Simulation summary

r²SCAN gives a substitutional vanadium impurity at the tin site in BaAu2SnS4 [No. 20] (1 in 4) a total spin moment ms of the cell of 1 Bohr magnetons and a maximum local spin moment of 1.018 Bohr magnetons.
r²SCAN predicts that a substitutional chlorine impurity at the phosphorus site (site 3 of 8) in TaNbMo2P4 [No. 156] (12.5% Cl) has an average bond length at the dopant site (6 nearest neighbors) of 2.909 Å and a volume change per atom of 6.648 %.
GGA-PBEsol predicts that the (001) surface of AlSb [P42/mnm] (10.9 Å film) has a theoretical band gap of 0.66 eV. As measured, bulk AlSb (sphalerite, F-43m) has a band gap of 1.58 eV (300 K, indirect).
r²SCAN gives a neutral vacancy on the gold sublattice (site 2 of 2) in CrAu3 [No. 139] (32-atom cell) an average displacement of first-nearest-neighbor atoms away from the defect site of -0.050 Å and a largest displacement of a host atom of 0.073 Å.
r²SCAN predicts that the (100) surface plane of TiAl5 [No. 65] (7.9 Å film) has a mean density of states in a window of roughly ±0.2 eV centred on EF of 0.613 states/eV per atom.
HSE predicts that Y6AsPSb4 [No. 65] has a S-wave velocity of the polycrystalline material of 2.815 km/s and a Debye temperature derived from elastic moduli of 307.1 K.
HSE predicts that RuPt [No. 123] has a mean density of states in a window of roughly ±0.2 eV centred on EF of 0.915 states/eV per atom and a Fermi-surface average of vF of 7.238 10⁵ m/s.
GGA-PBEsol gives Nb3Mo3Pt2 [No. 155] an enthalpy of formation of -0.28 eV/atom.
LDA gives a substitutional gallium impurity at the cadmium site in K2CdAsH [No. 11] (1 in 8) (remark: doubtful: it includes the strain energy of another functional's geometry) an energy of substitution of 0.53 eV.
LAK gives Cs2N3Br [No. 127] a theoretical band gap of 4.39 eV.
r2SCAN+rVV10 gives a 2D form of ScBiSb2Se6 [No. 8] (2 layers) a direction-averaged hole mass mh (harmonic mean) of 1.010 m₀.
GGA-PBEsol predicts that neutral antisite iridium on the tellurium sublattice in IrAsTe [No. 31] (24-atom cell) (remark: doubtful: the moment doesn't fit the electron count, so bands are partly filled on this k-mesh) has a total spin moment ms of the cell of 0.754 Bohr magnetons and a maximum local spin moment of 0.254 Bohr magnetons.
GGA-PBEsol predicts that the neutral nitrogen interstitial in D019 WIr3 (24-atom cell, Ir-rich) has a defect formation energy of 3.05 eV.
r²SCAN predicts that a neutral vacancy on the selenium sublattice (site 1 of 3) in Tl2SiSe3 [No. 2] (36-atom cell) has a largest displacement of a host atom of 0.521 Å.
r2SCAN+SOC predicts that neutral antisite arsenic on the gallium sublattice (site 2 of 3) in In5Ga3As4Sb4 [No. 1] (32-atom cell, from the pure elements) (remark: doubtful: it includes the strain energy of another functional's geometry) has a defect formation energy of 1.53 eV.
GGA-PBEsol gives RuPtAl2 [No. 123] a mean density of states in a window of roughly ±0.4 eV centred on EF of 0.200 states/eV per atom.